With rev-vdW-DF2 on r²SCAN+rVV10 geometries, we obtain for single Ag atom on freestanding monolayer h-BN with a divacancy (remark: not checked against measurements; leaving the opening costs more) an Eb for penetration through the sheet, from the landing site of 0.16 eV.
Calculations on one Li atom on free-standing monolayer 1H-MoS2 with one S vacancy in the upper face, at 2% biaxial tension with r²SCAN+rVV10 (remark: not checked against measurements; assumes that the spin changes freely) yield an Eb(top→bottom) through the sheet, referenced to the landing site of 4.18 eV and a penetration barrier from below, relative to the landing site of 4.17 eV.
Calculations on single Pt adatom on a defect-free, free-standing h-BN monolayer with RPBE on r²SCAN+rVV10 geometries (remark: not checked against measurements) yield an Eb for penetration through the sheet, from the landing site of 5.25 eV.
With rev-vdW-DF2 on r²SCAN+rVV10 geometries, we obtain for single Sn adatom on a free-standing pristine 1H-MoSe2 monolayer (remark: not checked against measurements; assumes that the spin changes freely) an Eb for penetration through the sheet, from the landing site of 4.24 eV.